DFT results

Q: What does PBEsol give for tetragonal SrAl$_2$HfO$_6$ (P4/mmm)?
A: The harmonic mean of the directional hole effective masses is 0.819 m_e.

Task: estimate the PBE result for tetragonal Pb$_3$Mg$_3$S$_2$Se$_4$ (P4mm).
Answer: harmonic mean of the directional hole effective masses 0.348 m_e

Q: What does GLLB-SC give for K2SeBr6 (Fm-3m) (+1% uniaxial strain along [111]) (remark: doubtful)?
A: The harmonic mean of the directional hole effective masses is 1.907 m_e.

Task: estimate the LDA result for tetragonal ZrGeO$_4$ (I$\bar{4}$m2) (remark: doubtful).
Answer: harmonic mean of the directional hole effective masses 5.203 m_e

Q: What does PW91 give for rhombohedral PbFe$_2$SnO$_6$ (R3)?
A: The harmonic mean of the directional hole effective masses is 1.690 m_e and the maximum spin magnetic moment on a single atom is 3.778 μ_B.

Task: estimate the PBE result for monoclinic BiSbTe$_3$ (Cc) (remark: doubtful: the gap is so narrow that the bands may be inverted).
Answer: harmonic mean of the directional hole effective masses 0.573 m_e
As measured, BiSbTe3 (R-3m) has a hole mass of 0.14 m_e (single crystal, cyclotron mass, field normal to sample surface, p-type metallic sample, Shubnikov-de Haas oscillations).

Q: What does r2SCAN+D3(BJ) give for trigonal Se (P3121)?
A: The harmonic mean of the directional hole effective masses is 0.391 m_e.
In experiments on Se (P3121), the hole mass is 1.4 m_e (trigonal, density-of-states).

Q: What does PBEsol give for hexagonal ordered Sn$_{0.5}$Si$_{0.5}$C (P6$_3$mc) (+4.5% shear deformation between [1$\bar{1}$00] and [0001])?
A: The harmonic mean of the directional hole effective masses is 0.479 m_e, the elastic strain energy is 7.485 meV atom⁻¹ and the shear stress component is 4.045 GPa.